DFT results

When AuCuBi2O2Se2 (#115) is calculated with DFT (r2SCAN), the calculated bandgap energy is 0.42 eV.
When LaMnSiN (#129) (FM state) is calculated with DFT (r2SCAN), the net spin moment is 0.52 μB/atom.